Computed values

Ca2TaO3 (C2/m) was studied in DFT (PBEsol) (remark: doubtful: it relaxed to a cell whose proportions differ from the given one's by over 8%), where its volume per atom equals 12.0 A^3/atom.

O1-NiO2 (P-3m1) (+1.5% uniaxial strain along [0001]) was studied in PET-OMAD-S+D3(BJ) (machine-learned potential), where its volume per atom equals 9.9 A^3/atom.